DFT results

With r2SCAN, we obtain for an extra O atom at an interstitial site in a stack of amorphous HfO$_2$ between TaN(001) electrodes (located in the electrode at a distance of 3.3 Å from interface #1, areal concentration 8.0×10¹³ cm⁻²) (remark: one site in one model; includes a wider rearrangement of the stack; only its sign was checked against measurements) an electron barrier shift (positive for an increase in effective work function) of 0.05 eV.

With LAK, we obtain for La on Mo's site in a stack of amorphous Al2O3 between Mo(110) electrodes (0.8 angstrom from the electrode's outer atomic plane at interface no. 1, bonding partners 3 Al and 10 Mo, 8.9×10¹³ per square centimetre) (remark: one site in one model; includes a wider rearrangement of the stack; only its sign was checked against measurements) an electron barrier shift (positive for an increase in effective work function) of -0.46 eV.